Calculations on an O vacancy near the interface of amorphous Y2O3 on amorphous SiO2 (3.7 Å into the amorphous Y2O3 from interface 1, at a site bonded to 3 Y) with DFT (r2SCAN) (remark: one site in one model; a lower structure may be missing; the same calculation in HSE06 missed its lab check) yield a (+2/+1) charge transition level above the VBM of amorphous Y2O3 of 3.03 eV.